Calculated properties

[a fit to the RPA's screening (on r2SCAN's bands)] trigonal PbCu₂SiS₄ (P3₂21): inverse screening length = 1.28 Å⁻¹
[DFT (r2SCAN)] Zn3Te2Se (Cc): mass density = 5.53 g/cm3, decomposition energy (negative if stable) = 14 meV per atom, energy of cohesion = 2.56 eV atom⁻¹
[DFT (r2SCAN)] monoclinic BaIrO3 (C2/m), (100) surface: surface energy per unit area = 0.78 J m⁻²
[rev-vdW-DF2] triclinic PdTeIBr (P1̄): average volume per atom = 28.4 Å^3/atom